Calculated properties

1. ScRuSi in P-62m, hexagonal: PBEsol volume 15.0 Å³ per atom
2. WAlSe$_4$ in C2/m, monoclinic: HSE06 volume 21.5 Å³ per atom
3. InPt2Si2 in C2/m: r²SCAN+rVV10 volume 17.0 Å³ per atom
4. V5Pd in Cmmm, at 3 GPa: rev-vdW-DF2 volume 13.2 Å³ per atom
5. KBaHf$_2$O$_6$ in Fm-3m, cubic: r2SCAN (remark: doubtful) volume 14.4 Å³ per atom
6. Ga$_5$PAs$_4$ in I-4, tetragonal: HSE06 volume 22.4 Å³ per atom
7. SrAg$_4$Zn in P-6m2, hexagonal: HSE06 volume 21.8 Å³ per atom
8. Rh$_2$In$_2$Sn in P-3m1, trigonal, (0001) plane strained biaxially by +1.5%: HSEsol volume 18.8 Å³ per atom